Simulation summary

With r2SCAN+rVV10 shifted to the HSE06 gap, we obtain for monoclinic rubidium iron selenide RbFeSe2 (C2/c) a theoretical optical absorption onset relative to Eg of 0.25 eV, an E_onset (direct absorption, α = 10/μm) of 2.69 eV, an absorption coefficient at 589 nm from direct transitions of 0.00 per μm and an ideal solar cell efficiency for a 0.5 μm thick absorber with direct absorption only of 13.9 %.
Calculations on hexagonal BBr3 (boron tribromide) (P63/m) with r2SCAN+rVV10 yield an occupation n_2p per B atom of 2.1, an occupation n_4p per Br atom of 5.1 and a centre of gravity of the occupied Br 4p states with respect to the top of the valence band of -1.78 eV.
Calculations on orthorhombic LaP6N12H4 (Aem2) with DFT-r2SCAN yield an electric field gradient Vzz at La of 14.3 ×10²¹ V/m², an EFG asymmetry parameter η at the La site of 0.89, a size of the La NMR quadrupolar coupling CQ of 71.2 MHz and a highest-frequency La NQR line of 13.9 MHz.
With DFT-r2SCAN, we obtain for orthorhombic Au-Zn-Bi compound Au10Zn2Bi (Fmmm) an Au–Zn nearest-neighbor distance of 2.65 Å, an Au–Au nearest-neighbor distance of 2.80 Å and an Au–Bi nearest-neighbor distance of 3.14 Å.